Simulation summary

Within DD-PBE0, substitutional F at the O site in a-InGaZnO with In:Ga:Zn = 3:2:1 (remark: a learned potential made the glass; not checked against measurements; some of the neutral vacancies are shallow in r2SCAN, and may ionise in a larger cell) is found to have a standard deviation over sites of the Fermi level, counted upwards from the conduction band minimum, at which the ion takes two electrons and parts into a neutral O vacancy and a distant ion (charge +1) of 0.16 eV.
Cl on O's site in amorphous Ga-Zn oxide (Ga:Zn = 1:2) was studied in HSE06 (relaxed in HSE06) (remark: a learned potential made the glass; not checked against measurements), where its standard deviation over sites of the Fermi level, counted upwards from the conduction band minimum, at which the ion takes two electrons and parts into a neutral O vacancy and a distant ion (charge +1) equals 0.21 eV.